La2TbTiO6 in P21/c, No. 14 / r2SCAN+U (remark: 4f levels left out) / calculated smallest valence-to-conduction band separation at the same k-point 1.61 eV
BaV2Sb2 in Pm, No. 6 / r2SCAN / calculated density 5.93 g/cm^3 / E_hull (compound itself excluded from the hull) 71 meV/atom / atomisation energy per atom 3.89 eV atom⁻¹ / density of states at the Fermi energy 0.47 per eV per atom
CoPt2 in Immm / r2SCAN / net magnetization 0.92 μB/atom
Zr5B4 in Pnma, No. 62 / r2SCAN / mean atomic volume 14.8 Å³ per atom
Mn3C6N8S3 in P-6, No. 174 / r2SCAN+rVV10 (remark: the magnetic order is undecided) / net magnetization 0.25 μB/atom
Ba2MnAlN3 in Cmce, No. 64 / r2SCAN / calculated density 5.27 g/cm^3 / E_hull (compound itself excluded from the hull) 127 meV/atom / atomisation energy per atom 4.50 eV atom⁻¹
CrTiO4 in Cmmm, No. 65 / r2SCANh / mean atomic volume 9.9 Å³ per atom
XeBr2 in Imma / r2SCAN+rVV10 / E_form -0.04 eV atom⁻¹
ordered Rb0.5Li0.5Cl in Cmcm, No. 63 / r2SCAN / G 10 GPa / Young's modulus E 26 GPa
Ag4ZnS3 in P21, No. 4 / r2SCAN+rVV10 / mean atomic volume 18.7 Å³ per atom
SrAgBi in Pnma, No. 62 / r2SCAN+rVV10 / net magnetization 0.00 μB/atom
MnAl2 in P4/mmm, No. 123 / r2SCAN / calculated density 3.67 g/cm^3 / atomisation energy per atom 3.63 eV atom⁻¹ / density of states at the Fermi energy 0.579 per eV per atom